Computed values

According to r2SCAN+rVV10, the (10$\bar{1}$2) face of Sr$_2$AuCdSnBi (space group P3m1) has a γ$_{surf}$ of 0.8 J/m^2.

At the r2SCAN0 level, Li2BeCl4 (space group Pmn21) shows an enthalpy of formation of -1.9 eV atom⁻¹. Experiment gives Li2BeCl4 (phase not stated) a formation enthalpy of -1320 kJ/mol (298 K).

According to DFT (r2SCAN), the (100) face of SrAu$_2$S$_2$ (space group I4$_1$/amd) (remark: perhaps lowered by a distortion) has a γ$_{surf}$ of 0.5 J/m^2.

At the DFT (r2SCAN) level, AuIn$_2$GaO$_5$ (space group C2/m) shows an enthalpy of formation of -1.6 eV atom⁻¹.

According to DFT (r2SCAN), IrZn4C3 (space group R-3m) has a crystal density of 9.21 g/cm³, a decomposition energy (negative if stable) of 1017 meV/atom, a cohesive energy per atom of 3.62 eV atom⁻¹ and a N(E$_F$) of 0.32 per eV per atom.

At the DFT (r2SCAN) level, Cs$_2$CoO$_3$ (space group Cmcm) shows an enthalpy of formation of -1.5 eV atom⁻¹.

According to DFT (r2SCAN), CsRb$_2$NaGe$_2$Si$_2$ (space group Pnma) has a volume of 35 Å3/atom.

At the r2SCAN+rVV10 level, AgSbTe$_3$ (space group R3m) shows an enthalpy of formation of -0.1 eV atom⁻¹.

At the r2SCAN+rVV10 level, Sc$_2$SbTe$_3$ (space group P3m1) shows a crystal density of 5.56 g/cm³, a decomposition energy (negative if stable) of 134 meV/atom, a cohesive energy per atom of 4.19 eV atom⁻¹ and a N(E$_F$) of 0.12 per eV per atom.

At the DFT (r2SCAN) level, yttrium sesquioxide (Y$_2$O$_3$) (space group I$\bar{4}$2d) shows a r2SCAN-calculated ε$_{inf}$ of 3.81. As measured, Y2O3 (Ia-3) has an electronic permittivity of 3.64.

According to r2SCAN+rVV10, CsPbBSe$_3$ (space group Pnma) (nonmagnetic calculation) has a volume of 33 Å3/atom.

At the hybrid DFT (HSE06) level, Zn3(PO4)2 (space group P21/c) shows a calculated band gap of 5.5 eV.